With r2SCAN+rVV10, we obtain for Ti2Rh (space group I4/mmm) a mean atomic volume of 15.1 Å³ per atom.
Calculations on Cd2ZnCl6 (space group P-31m) with DFT-HSE06 yield a calculated smallest valence-to-conduction band separation at the same k-point of 3.62 eV.
Calculations on polar HfO2 with an O_3c vacancy next to Al (Δμ(O) = −3.9 eV) with DFT-HSE06 yield a relaxation energy (1st e⁻) of 1.18 eV, an effective U of 0.237 eV and a BE of 1.33 eV.
Calculations on GdBO3 (gadolinium borate) (space group Pnma) with DFT-r2SCAN yield an enthalpy of formation of -3.27 eV/atom.